Calculated properties

Calculations on vacancy-compensated La-doped Pca2₁ HfO2, La on 6.25% of cation sites and vacancies on 1.56% of O sites (cell relaxed to zero stress, single Hf30La2O63 SQS, all units switched together via the tetragonal structure) with r2SCAN (remark: the same calculation in r2SCAN+rVV10 missed its lab check; the tetragonal structure is distorted; real films switch at far lower fields) yield an E_c,int from the path's maximum slope, forward direction of 19.1 MV/cm and an intrinsic coercive field from max. dE/dP along the path, backward switching of 10.2 MV/cm.
Calculations on the iron–molybdenum neutral-atom pair in isolation (projectile: Mo, target: Fe at rest, energy: lab frame, scattering: classical, potential: repulsive part, state: lowest found) with scalar-relativistic r2SCAN (remark: not checked against measurements) yield a nuclear stopping power per unit atomic number density at 272 eV of 447 eV Å², a nuclear stopping power per unit atomic number density at 815 eV of 880 eV Å², a nuclear stopping power per unit atomic number density at 2718 eV of 1710 eV Å² and a nuclear stopping power per unit atomic number density at 8154 eV of 2710 eV Å².
With HISS, we obtain for an O vacancy near the interface of monoclinic HfO2(001) on amorphous SiO2 (6.0 Å into the amorphous SiO2 from interface 1, total charge 0, reaction: Si-Si + H2 → Si-H + H-Si) (remark: one path at one site in one model; an end point may not be fully relaxed; the path dips below its start; the reactants have a lower arrangement; not checked against measurements) a relative energy of the initial state (zero: separated neutral site and H2 gas molecule) of 0.11 eV.
With DD-PBE0 on HSE06 geometries, we obtain for Ag on Zn's site in wurtzite ZnO (P63mc) (charge 0, spin 1/2, about C3v symmetry, nucleus: Zn with 4 O at 1.96 to 2.00 Å, 3.26 Å from the atom with the most spin, mean of 3 alike) a zinc-67 nuclear quadrupole coupling constant (NQCC) of 8.60 MHz and a ∫(ρ↑ − ρ↓) dV over the atom's Voronoi cell of 0.002 electrons.
Calculations on AgTe3 (Im-3m) (r2SCAN-optimized geometry) with HSE06 + Boltzmann transport with a constant relaxation time (remark: the same calculation in r2SCAN missed its lab check on Hall coefficients for a constant mean free path; without dispersion, so weakly bound layers or chains may lie too far apart; the lattice has imaginary phonons at 295 K in one or more functionals) yield an initial slope dρ_H/dB of the ordinary Hall resistivity at 295 K (negative if electron-like) of -1.34 ×10⁻¹⁰ m³/C.
Calculations on SiC (P63mc) (4H polytype, in tension along [2-1-13], other stresses relaxed) with r2SCAN yield a d_min(Si–C) at peak stress (neighbor pairs of the unstrained lattice) of 1.87 Å and a maximum Si–C bond length at peak stress (bonds as defined in the unstrained crystal) of 2.21 Å.
Calculations on an O atom (neighbours Ga at 1.92 Å (which has 4 O), In at 2.20 Å (4 O), In at 2.24 Å (5 O), In at 2.35 Å (6 O); 2.7 Å from the defect) at an O vacancy (charge +1; the missing O was bonded to 2 In and 2 Zn; nearest metals Zn at 1.9 Å, In at 2.2 Å, In at 2.3 Å, Zn at 2.5 Å and Zn at 3.2 Å) in amorphous InGaZnO4 generated with a cooling rate of 270 K/ps with HSE06 on r2SCAN geometries (remark: not checked against measurements; a learned potential made the glass; this form is never the stable one in HSE06) yield a ¹⁷O isotropic hyperfine coupling constant of -96.0 MHz, a smallest-magnitude ¹⁷O A-tensor principal component of -87.0 MHz, a principal ¹⁷O HFCC (middle in magnitude) of -88.0 MHz and a principal ¹⁷O HFCC (largest in magnitude) of -111 MHz.
With PBEsol, we obtain for interstitial C at the (101)[010] symmetric tilt grain boundary in θ-CuAl2 (one impurity atom per 0.92 nm²) (remark: not checked against measurements; a lower structure of the clean boundary exists) a segregation energy at the most stable site, relative to an interstitial site in bulk CuAl2 (negative = favourable) of -0.63 eV.
Calculations on interstitial H near the interface of amorphous HfO2 on amorphous InGaZnO4 (0.3 Å into the amorphous HfO2 from interface 1, bonded to 1 O at charge +1, bonded to 1 In + 1 Zn at charge -1, Fermi level at the VBM of amorphous InGaZnO4, against H2 molecules) with r2SCAN (remark: one site in one model; its depth differs with its charge; not checked against measurements) yield a defect formation energy in charge state -1 of 2.99 eV.
With r2SCAN+rVV10, we obtain for the reaction Ru(EtCp)2 → C14H17Ru* + H* (by C-H scission; Ru(EtCp)2 = bis(ethylcyclopentadienyl)ruthenium) at a full inhibitor layer of butanethiol (bound by BuSH → C4H9* + S* + ½ H2; 2.7 per nm²), less one molecule per cell, on bare W(110) surface (1.48 nm² supercell) an atoms-in-molecules (AIM) charge of the reacting W atom at the transition state of 0.50 e, an atoms-in-molecules (AIM) charge of the reacting C atom at the transition state of -0.40 e and an atoms-in-molecules (AIM) charge of the reacting H atom at the transition state of -0.20 e.
With harmonic transition-state theory on RPBE//rev-vdW-DF2, we obtain for splitting of chemisorbed SiH4 into adsorbed SiH3 and a hydrogen adatom on Si-terminated Mo3Si(110) a log10 k_fwd (s⁻¹) at 200 °C of 11.1, a log10 k_fwd (s⁻¹) at 300 °C of 11.5, a log10 k_fwd (s⁻¹) at 400 °C of 11.9, a common logarithm of the rate constant of the back reaction in s⁻¹ per site, at 300 °C and unit coverages of 13.1 and a log10 of the reaction probability per gas-surface collision at 300 °C of 0.0.
Calculations on the 14 non-hydroxyl O atoms (those within 4 Å of the defect) at interstitial H (charge +1; as a hydroxyl; nearest metals Ga at 2.4 Å, In at 2.4 Å, Ga at 2.6 Å, Ga at 2.6 Å and In at 2.8 Å) in amorphous oxide of In and Ga in the atomic ratio 2:1 with r2SCAN (remark: not checked against measurements; a learned potential made the glass; includes a lasting rearrangement of the glass; without the cell's charged background, about 0.2 eV higher per unit of positive charge) yield an initial-state ⟨E_B(defect) − E_B(no defect)⟩ for the O 1s level of the same atoms of 0.05 eV.